Calculated properties

rutile TiO2 with 2 Ga for Ti and 1 O vacancy in 8 formula units (lowest arrangement found, (001) film at 0% biaxial strain, space group P1) was studied in PBEsol (remark: not checked against measurements), where its strain energy referenced to the fully relaxed, stress-free cell equals 0.0 meV per formula unit and its mean in-plane stress σ∥ (tension positive) equals 0.0 GPa.
AlH(N(CH3)2)* → AlH* + N(CH3)2* on the Mo(110) surface was studied in harmonic transition-state theory on r2SCAN+rVV10//rev-vdW-DF2 (remark: the same calculation in rev-vdW-DF2 missed its lab check on barriers; the barrier may be far too high, as the path may not begin at the reactant's lowest pose), where its log10 of the reverse reaction rate per site in s⁻¹ at unit coverages and 300 °C equals 7.2.
Within PBE0-D3(BJ)//ωB97X-D3(BJ), the gas-phase dissociative ionization e⁻ + CF3CH=CHF → CF3 + CHF=CH⁺ (rearranged) + 2 e⁻ (parent molecule: (E)-1,3,3,3-tetrafluoropropene) is found to have a thermodynamic threshold (T = 0 K) of 13.30 eV.
the reaction H2O* + Br* → HBr* + OH* on W(110) was studied in rev-vdW-DF2, where its O–H distance in the transition state, breaking bond equals 2.65 angstrom, its H-Br separation at the saddle point for the nascent bond equals 1.46 angstrom, its TS imaginary mode frequency with a frozen slab (absolute value) equals 170 1/cm, its Bader charge on the adsorbate in the transition state (net) equals -0.62 e and its E_ZPE(TS) − E_ZPE(IS) equals -0.12 eV.
Within r2SCAN with HSE06 band edges, a molybdenum atom occupying an aluminum lattice site (Mo_Al) in sapphire (Al2O3) (each chemical potential set to the energy per atom of the pure element) (remark: not checked against measurements) is found to have a midgap formation energy of 5.50 eV and a ground-state defect charge for EF − EV = Eg/2 of 0.00 e.
Within PBEsol, interfacial O in the Ir(111)/Ta-TaN(0001) coincidence interface (Ta-terminated TaN, WC structure type) (1.02 nm² of interface per solute atom, surface cell ratio 16:13, relative rotation 13.9°, residual TaN strain 2.7% / 2.7%) (remark: not checked against measurements; an idealized interface, with no sites tried inside the TaN) is found to have a segregation energy at the preferred site with respect to the substitutional position in bulk Ir (negative = exothermic) of -4.56 eV.
the ligand dissociation step CpAl(CH3CH(CH2)CH3) → Al(CH3CH(CH2)CH3) + Cp on CoAl(110) (Al/Co-terminated, all species adsorbed) was studied in harmonic transition-state theory on optB88-vdW//rev-vdW-DF2 (remark: the same calculation in rev-vdW-DF2 missed its lab check on barriers), where its log10 of the reverse reaction rate per site in s⁻¹ at unit coverages and 300 °C equals 10.5.
A Zn atom (with a share of the trapped electrons; neighbours O at 1.93, 2.08 and 2.13 Å; nearest metal Zn at 2.46 Å; 1.64 Å from the defect) at an O vacancy holding one H (charge -1; as H on metal; the missing O was bonded to 1 In and 3 Zn; nearest metals Zn at 1.6 Å, Zn at 1.8 Å, In at 2.0 Å, Zn at 2.2 Å and Zn at 3.1 Å) in a-In–Ga–Zn–O with cation ratio In:Ga:Zn = 5:1:6 was studied in HSE06 ΔSCF on r2SCAN geometries (remark: not checked against measurements; a learned potential made the glass; it may ionize in a larger cell; metals trap two of the electrons, and in HSE06 such forms are almost never as stable as charge +1; without the cell's charged background, about 0.2 eV higher per unit of positive charge), where its Zn 2p binding energy relative to the average for zinc in the defect-free film equals -0.34 eV.
Within transition-state theory on RPBE//r2SCAN+rVV10, the reaction PH3(g) → PH2* + H* (dissociative adsorption) at the two atoms of one dimer (bare Si and bare Si) on clean Si(001)-2×1 with one Sb atom just underneath the site (surface cell area 2.36 nm²) (remark: r2SCAN+rVV10 missed its lab check on barriers) is found to have a base-10 logarithm of the per-site rate (s⁻¹, per free site) of barrier crossing from the gas at 1 Torr and 400 °C of 1.5, a base-10 logarithm of the per-site rate (s⁻¹, per free site) of barrier crossing from the gas at 1 Torr and 600 °C of 1.7, a base-10 logarithm of the per-site rate (s⁻¹, per free site) of barrier crossing from the gas at 1 Torr and 800 °C of 1.8, a base-10 logarithm of the per-site rate (s⁻¹, per free site) of barrier crossing from the gas at 1 Torr and 1000 °C of 2.0, a log10 k (s⁻¹) for barrier crossing from the adsorbed state, 400 °C of 7.7 and a log10 k (s⁻¹) for barrier crossing from the adsorbed state, 600 °C of 8.8.
A substitutional scandium atom (Sc_Si) in Si (charge 0, spin 1/2, about Cs symmetry, nucleus: Si with 4 Si at 2.32 to 2.36 Å, 2.32 Å from the atom with the most spin) was studied in HSE06 (remark: sensitive to the k-mesh; rough, as it's sensitive to the k-mesh; the isotropic part lacks core polarization), where its ²⁹Si principal hyperfine coupling constant (smallest in magnitude) equals 2.67 MHz, its ²⁹Si hyperfine parameter A2 (principal values ordered by magnitude) equals 9.16 MHz and its largest-magnitude principal component of A(²⁹Si) equals 12.1 MHz.
Within scalar-relativistic ωB97M-V, the Ni + Au system (two neutral atoms in free space) (head-on impact, CM-frame energies, lowest electronic state obtained) (remark: not checked against measurements) is found to have a r_min(E = 1 eV) of 1.859 angstrom, a r_min(E = 3 eV) of 1.766 angstrom, a r_min(E = 10 eV) of 1.590 angstrom, a r_min(E = 30 eV) of 1.373 angstrom, a r_min(E = 100 eV) of 1.110 angstrom and a r_min(E = 300 eV) of 0.878 angstrom.
the reaction SiHOCH(CH2N(CH3)2)(CH3)* → dmap* + SiH* on Si-terminated NiSi2(111) (dmap: 1-dimethylamino-2-propoxide) was studied in RPBE//rev-vdW-DF2, where its energy barrier for the surface reaction from the adsorbed initial state equals 0.27 eV.
A titanium atom occupying a tungsten lattice site (Ti_W) in WSi2 in I4/mmm (rich conditions defined by equilibrium with the elemental solids or by vacancy formation energies falling to zero, other intermetallic or compound phases disregarded) was studied in RPBE on r2SCAN geometries (remark: not checked against measurements; may not be converged with the cell's size), where its heat of solution of bulk titanium at the W-rich limit equals -0.38 eV and its heat of solution of bulk titanium at the Si-rich limit equals -1.29 eV.
the reaction of HF with Si(OSiH3)F2–OSiH3 (model compound for SiO2) that cleaves the Si–O linkage in aqueous solution (3 additional explicit H₂O, etchant at 1 mol L⁻¹, associative reaction path) was studied in PBE0-D3(BJ)/SMD//B3LYP-D4 (remark: this method missed its lab check), where its Gibbs free energy barrier at 25 °C (largest rise from the reactants or any preceding minimum) equals 50.4 kJ mol⁻¹ and its log10 of the per-bond transition state theory rate in s⁻¹ at 25 °C in 1 M etchant equals 4.0.
Within ωB97M-V//r2SCAN+rVV10, the etch step *HfCl + HCl(g) → *HfCl-Cl + H (on 1 O) (HCl splitting its H-Cl bond; once the site has reacted with 1 HCl) on bare m-HfO2(-111) surface (surface unit cell of 1.31 nm²) (remark: not checked against measurements; other bonds change too; the product isn't quite the equation's) is found to have an E(product) − E(separated reactants) of -1.10 eV.
Within rev-vdW-DF2, the reaction HI* → H* + I* on Al-terminated Al3Ti(110) (remark: this method missed its lab check; the saddle has no imaginary mode on a rigid slab; the top lies below the separated reactants or products) is found to have an energy barrier for the surface reaction from the adsorbed initial state of -0.02 eV and an ETS relative to the gas-phase reactant of -0.32 eV.
Within r2SCAN, a Zn atom (bonded to 4 O at 1.91 to 2.09 Å) in amorphous In-Ga-Zn oxide (In:Ga:Zn = 1:1:2) (defect-free, quenched sample 3) (remark: such values missed their lab check; a learned potential made the glass) is found to have a ⁶⁷Zn C_Q of -22.4 MHz and a quadrupole asymmetry parameter η of 0.65.
A missing oxygen atom (v_O) in hexagonal La2O3 (charge -2, spin 1, on the O site with 4 La at a mean 2.39 Å, about C3v symmetry, nucleus: La with 7 O at 2.37 to 2.77 Å, 6.02 Å from the atom with the most spin) was studied in DD-PBE0 on HSE06 geometries, where its net unpaired spin inside the atomic Voronoi polyhedron equals -0.085 electrons.
w-Al0.75Sc0.25N with 6.25% Si and 2.08% compensating vacancies on the cation sublattice ((0001)-oriented film at +1% biaxial strain, single Al32Sc12Si3N48 special quasirandom structure, monodomain) was studied in LDA (remark: the same calculation in r2SCAN+rVV10 missed its lab check), where its piezoelectric modulus d33,f of a laterally clamped film along the surface normal equals 14.35 pm/V.
Hydrogen diffusing interstitially in Pt in Fm-3m (highest-energy TS for 3D migration, H neighbors: 6 Pt) was studied in r2SCAN (remark: run without spin, though r2SCAN would give the crystal moments), where its H Bader charge equals 0.06 e and its Bader atomic volume of hydrogen equals 2.1 Å3.
the dissociation of adsorbed AlHCl into adsorbed AlH and Cl on the Al/Ni-terminated NiAl(110) surface was studied in optB88-vdW//rev-vdW-DF2 (remark: this method puts whole depositions too far uphill), where its reaction energy E_rxn, non-interacting separate adsorbates equals 0.59 eV.
Within HSE06, a substitutional vanadium atom in cubic diamond (C) (ground-state configuration in each charge state) is found to have an acceptor ionization energy (0/-) of 3.02 eV, a shift per unit pressure of the (0/-1) defect level measured from the valence band edge, ET − EV of 3 meV/GPa and a pressure coefficient of the energy separation from the (0/-1) level up to the CBM of 2 meV/GPa.
A scandium atom occupying a silicon lattice site (Sc_Si) in low quartz (SiO2) (charge 0, spin 1/2, about C1 symmetry, nucleus: O with 1 Si at 1.59 Å and 1 Sc at 1.91 Å, 2.94 Å from the atom with the most spin) was studied in r2SCAN on HSE06 geometries (remark: HSE06, which gave the structure, may spread the hole too far; in a test radical the isotropic part was over 25% off the all-electron value), where its isotropic ¹⁷O HFCC equals -18.5 MHz and its ¹⁷O anisotropic HFCC A_aniso (A∥ = A_iso + 2A_aniso) equals -19.9 MHz.
Within r2SCAN+rVV10//rev-vdW-DF2, the elementary step AlH(CH3)2* → AlH(CH3)* + CH3* on RhAl(110) with mixed Al/Rh termination (remark: the same calculation in rev-vdW-DF2 missed its lab check; only an estimate, as no saddle converged) is found to have an ETS relative to the gas-phase reactant of -2.58 eV.
aluminum at the (10-12)[1-210] symmetric tilt grain boundary in hcp ruthenium (Ru-site substitution at the loosest site, GB area per solute 0.69 nm²) was studied in r2SCAN (remark: this method missed its lab check), where its energy change on moving the solute from a substitutional site in bulk Ru to the segregation site equals -0.10 eV.
One H2O molecule in hydrogenated a-SiCN containing 39 atom % H (Si36N22C28H54 supercell) (diffusion bottleneck in a single cell, its center 1.24 Å from the closest atom of the guest-free glass, closest contact d(H–N) = 1.76 Å) was studied in transition-state theory on r2SCAN+rVV10 (remark: not checked against measurements; the glass is a bond-switching model; may hold only below about 10^3 Pa; for the intact gas, which may also react with the glass; uncertain by an order of magnitude or more; a real film may be far more permeable), where its log10 P at 25 °C for that cell (dilute-gas permeability P in mol/(m·s·Pa)) equals -30.0.
Within r2SCAN+rVV10, SrHfO3 with the perovskite structure ((001)-oriented film under -3% biaxial strain, space group I4/mcm, pseudocubic setting with a ≤ b) (remark: this method missed its lab check; r2SCAN+rVV10 missed a lab check of how strain shifts anatase's soft mode) is found to have an a-axis soft-mode frequency of 135 1/cm, a frequency of the soft mode polarized along b of 135 1/cm, a frequency of the soft mode polarized along c of 214 1/cm, a soft-mode share of the a-axis lattice permittivity of 0.28, a proportion of the ionic dielectric response along b arising from the soft phonon of 0.28 and a relative contribution of the soft mode to the lattice dielectric constant along c of 0.93.
a Ge vacancy near the interface of coherently strained Si0.75Ge0.25 on a Si(001) substrate (3.4 angstroms inside the Si0.75Ge0.25 from interface 1, at a site with 2 Ge and 2 Si bonds) was studied in HSE06 (remark: one site in one model; one charge is only metastable; includes a wider rearrangement of the stack; this method missed its lab check), where its thermodynamic transition level ε(+1/0) relative to the Si valence band maximum equals -0.03 eV and its Ec − E(+1/0), Si equals 1.16 eV.
Nitrogen vacancies in GaN (charge state +1, free-carrier scattering neglected, defect concentration 1 × 10²⁰ cm⁻³, directionally averaged) was studied in r2SCAN + T-matrix and Boltzmann transport (remark: this method missed its lab check on dopants that give free carriers; the defect's scattering is probably a little low; a lower structure may have been missed; this charge state may not be the stable one), where its κph at 300 K for a 20 nm phonon-boundary scattering length equals 16.0 W/mK, its κph at 300 K for a 100 nm phonon-boundary scattering length equals 31.7 W/mK and its κph at 300 K for a 1000 nm phonon-boundary scattering length equals 51.6 W/mK.
Within r2SCAN+rVV10, one Mg atom on free-standing graphene with a six-atom hole (one ring) whose 6 rim atoms each carry one H (remark: not checked against measurements) is found to have a through-plane migration barrier across the sheet from the landing site of 2.11 eV.
4-atom Pd cluster on the Cu(100) surface (lowest-energy flat-lying configuration) was studied in r2SCAN+rVV10, where its minimum Pd–Pd distance within the cluster equals 2.69 angstrom, its nearest-neighbour distance to surface Cu equals 2.46 angstrom, its cluster charge by Bader (QTAIM) partitioning equals -0.87 e, its net Hirshfeld spin moment of the cluster equals 0.0 μ_B and its energy to detach the cluster from the support with its shape held frozen (positive if bound) equals 11.05 eV.
an unsupported 8-cation-layer (001) slab cleaved from ferroelectric o-Hf0.5Zr0.5O2 (Pca21) (polar axis: c, ordering: alternate Hf and Zr planes, cell area: 26 Å², adsorbed per face: 2 H2O/cell, positive-to-negative face transfer: 1 H⁺/cell) was studied in r2SCAN+rVV10 (remark: not checked against measurements; sensitive to the arrangement of H; the k-mesh can miss a band edge), where its IP of the P+ surface equals 6.01 eV, its ionization energy (IE) at the face with negative polarization charge equals 5.29 eV, its electron affinity χ of the positively poled surface equals 1.67 eV, its EA (negative polar face) equals 0.96 eV and its calculated E_gap (counting any surface states) equals 4.3 eV.